Calculated properties

* CC(CF3)O* → CF3CO* + C* on Ir(100): optB88-vdW//rev-vdW-DF2 (remark: not checked against measurements) energy of reaction with all species adsorbed separately -0.82 eV
* surface reaction AlBr2Cl* → AlBr2* + Cl* on aluminum-terminated D023-ZrAl3(110): rev-vdW-DF2 (remark: this method puts whole depositions too far uphill) energy of reaction with all species adsorbed separately -0.07 eV
* the reaction OC(O)CHC(O)O* + O* → OC(O)CC(O)O* + OH* on Pt(111): r2SCAN+rVV10//rev-vdW-DF2 (remark: not checked against measurements) energy of reaction with all species adsorbed separately 0.29 eV
* Al(C2H5)Cl2* → Al(C2H5)Cl* + Cl* on Al/Cu-terminated θ-CuAl2(101): rev-vdW-DF2 (remark: this method puts whole depositions too far uphill) energy of reaction with all species adsorbed separately 0.06 eV
* amorphous Al3O3N network, reaction Al-O + HCl → Al-Cl + H-O of one molecule with one Al-O bond, lowest obtained in a survey of bonds of the same type: r2SCAN on r2SCAN+rVV10 geometries (remark: the same calculation in r2SCAN+rVV10 missed its lab check on reaction energies; a learned potential made the glass; the search is unsure in glasses with a metal; the attacked bond doesn't fully break) net reaction energy E_rxn (reference: molecule in vacuum and empty glass matrix, negative values favorable) 0.46 eV
* Mo(NH3)(PF3)* dissociation to Mo(NH2)(PF3)* and H* on the Mo/N termination of β-Mo2N(001): rev-vdW-DF2 (remark: this method puts whole depositions too far uphill) energy of reaction with all species adsorbed separately -1.15 eV
* Al(CH3)I2* dissociating to Al(CH3)I* + I* on Al/Cu-terminated η2-CuAl(001) (b < c < a): RPBE//rev-vdW-DF2 (remark: this method puts whole depositions too far uphill) energy of reaction with all species adsorbed separately 0.08 eV
* reaction Zr(MeCp)2(CH3)* → Zr(MeCp)(CH3)* + (MeCp)* on Si-terminated ZrSi2(021) (axes c < a < b): RPBE//rev-vdW-DF2 (remark: this method puts whole depositions too far uphill) energy of reaction with all species adsorbed separately -0.31 eV
* reaction Al(C2H5)(Cp)* → Al(Cp)* + C2H5* on Al/Ru-terminated RuAl(110): RPBE//rev-vdW-DF2 (remark: this method puts whole depositions too far uphill; an adsorbate's ring lies on the surface, and has nearly left its metal) energy of reaction with all species adsorbed separately 0.55 eV
* hydroxylated monoclinic ZrO2(-111) with 2.3 terminal OH, 2.3 bridging OH and 2.3 H2O per nm², reaction O-H* + ZnEt2 → O-ZnEt* + C2H6 (first ligand exchange), surface cell area 1.33 nm²: ωB97M-V//r2SCAN+rVV10 (remark: not checked against measurements; other bonds change too) energy change on going from the separated reactants to the separated products -1.40 eV, energy of reaction from isolated reactants to adsorbed products, before any product desorbs -1.73 eV, E_des (product) 0.33 eV
* amorphous GeSe2, reaction Ge-Se + HF → Ge-F + H-Se of one molecule with one Ge-Se bond, at one 2.44 Å bond picked for a low transition state, with the attacked Ge bonded to 2 Se, and the leaving Se to 2 Ge at an angle of 94° to the bond: rev-vdW-DF2 on r2SCAN+rVV10 geometries (remark: the same calculation in r2SCAN+rVV10 missed its lab check on reaction energies; a learned potential made the glass; the attacked bond doesn't fully break) net reaction energy E_rxn (reference: molecule in vacuum and empty glass matrix, negative values favorable) 0.17 eV
* the reaction Al(CH3)2Cl2* → Al(CH3)2Cl* + Cl* on Al-terminated Ni2Al3(10-11): RPBE//rev-vdW-DF2 (remark: this method puts whole depositions too far uphill) energy of reaction with all species adsorbed separately -0.25 eV
* β-Si3N4(0001) with a NH2 coverage of 6.0 nm⁻² and a NH coverage of 6.0 nm⁻², etch step (*N)2SiF2 + HF(g) → (*N)SiF3 + *NH (HF breaking the Si-N back bond; once the site has reacted with 1 HF; the site also has a dative bond to *NH2), surface unit cell of 1.50 nm²: ωB97M-V//r2SCAN+rVV10 (remark: not checked against measurements; other bonds change too) E_rxn at the lowest-energy site found, separated reactants → product -1.59 eV
* bare GaP(110) surface, etch step SF4(g) → F (on 1 Ga) + SF3 (on 1 P) (SF4 breaking its S-F bond), surface unit cell of 1.25 nm²: rev-vdW-DF2//r2SCAN+rVV10 (remark: not checked against measurements) energy change from the separated reactants to the product -0.78 eV
* reaction Ni(EtCp)2* → Ni(EtCp)* + (EtCp)* on Ni/Si-terminated NiSi(010) (axes b < a < c): optB88-vdW//rev-vdW-DF2 (remark: this method puts whole depositions too far uphill) energy of reaction with all species adsorbed separately -2.29 eV
* silicon (100) surface in the 2×1 reconstruction with one chlorine atom at each end of every dimer, etch step (*Si)2(*SiCl)SiCl → the surface without it + SiCl2(g) (SiCl2 leaving, with its neighbour's Cl; doped with P; P in place of a subsurface Si, two bonds from the site), 1.18 nm² supercell: r2SCAN+rVV10 (remark: this method missed its lab check on desorption; a state is metallic, and so sensitive to the k-mesh; for the first to leave a perfect terrace; for very heavy doping, and the dopant's effect is uncertain by about 0.1 eV) ΔEr (final state: separated products) 4.89 eV
* amorphous Ga2O3 network, reaction Ga-O + HCl → Ga-Cl + H-O of one molecule with one Ga-O bond, for one representative 2.01 Å Ga–O bond, attacked Ga coordinated by 6 O, leaving O by 3 Ga, at 107° and 131° to the breaking bond: rev-vdW-DF2 on r2SCAN+rVV10 geometries (remark: the same calculation in r2SCAN+rVV10 missed its lab check on reaction energies; a learned potential made the glass; other bonds change too; the search is unsure in glasses with a metal; the molecule falls apart with no barrier) net reaction energy E_rxn (reference: molecule in vacuum and empty glass matrix, negative values favorable) 1.10 eV
* clean GaAs(001)-β2(2×4), reaction AsH2C(CH3)3(g) → AsHC(CH3)3* + H* (dissociative adsorption) at the two atoms of one dimer (bare As and bare As), the dimer is a top one, 2.55 nm² cell: r2SCAN+rVV10 (remark: not checked against measurements) energy change on going from the separated reactants to the product 1.17 eV, energy of reaction from isolated reactants to product, at the best site identified -0.80 eV
* the reaction HCOOH* + Cl* → HCOO* + HCl* on Rh(211) precovered with 5.6 Cl per nm², 1.07 nm² cell: RPBE//rev-vdW-DF2 (remark: not checked against measurements) energy of reaction with all species adsorbed separately 0.60 eV
* amorphous InGaZnO4, reaction In-O + H2S → In-SH + H-O of one molecule with one In-O bond, at one 2.09 Å bond picked for a low transition state, with the attacked In bonded to 5 O, and the leaving O to 1 Zn and 2 In at angles of 93° and 132° to the bond: rev-vdW-DF2 on r2SCAN+rVV10 geometries (remark: the same calculation in r2SCAN+rVV10 missed its lab check on reaction energies; a learned potential made the glass; other bonds change too; the search is unsure in glasses with a metal; the molecule falls apart with next to no barrier; includes a lasting rearrangement of the glass) net reaction energy E_rxn (reference: molecule in vacuum and empty glass matrix, negative values favorable) 0.35 eV
* splitting of surface-bound AlH(CH3)2 into adsorbed Al(CH3)2 and one hydrogen adatom on the aluminum-terminated (110) face of Al3Ta precovered with 17.9 tantalum atoms per square nanometer, 1.4 nm² surface supercell: optB88-vdW//rev-vdW-DF2 (remark: this method puts whole depositions too far uphill; it may split as it lands) energy of reaction with all species adsorbed separately -0.50 eV
* Si3H8* + I* → SiH3SiH2SiH2* + HI* on TaSi2(10-12) (Si termination, precovered with 6.5 I per nm²), 1.53 nm² surface supercell: RPBE//rev-vdW-DF2 (remark: not checked against measurements; the surface itself rearranges; an adsorbed state may be short-lived; it may split as it lands; the search may have missed a lower arrangement of the layer) energy of reaction with all species adsorbed separately 1.10 eV
* bixbyite-structure In2O3(111) fluorinated to 3.4 F per nm², ligand transfer F* + Ga(NMe2)3 → NMe2* + GaF(NMe2)2, which hands NMe2 to a top In atom (originally bonded to 3 O and 3 F), surface unit cell of 1.78 nm²: RPBE//r2SCAN+rVV10 (remark: not checked against measurements; its electronic state is in doubt) energy of reaction from the isolated reactants to the adsorbed products, without desorption 1.21 eV
* splitting of surface-bound SiH2I2 into adsorbed SiH2I and one iodine adatom on the silicon-terminated (110) face of Mo3Si precovered with 7.4 bromine atoms per square nanometer, 1.35 nm² surface supercell: RPBE//rev-vdW-DF2 (remark: not checked against measurements; the layer rearranges into a higher form than its reference, and a lower one may exist) energy of reaction with all species adsorbed separately 2.24 eV